formula & symmetry & case & theory & result \\
\hline
Co1 Fe5 Mn1 Ni5 & P4mm & Cu_Ni defect (site 2 of 5), 10% Cu-doped & DFT-PBEsol & lattice parameter a 2.456 Å; c 21.24 Å; ⟨d⟩ from the doped site to its 12 NNs 2.498 Å; relative change in volume per atom 0.591 % \\
Hf2Ta4NbC7 & I4mm & B substituting for C (site 7 of 7), 14.3% B & DFT (r2SCAN) & lattice parameter a 3.201 Å; c 31.73 Å; ⟨d⟩ from the doped site to its 6 NNs 2.268 Å; relative change in volume per atom 1.216 % \\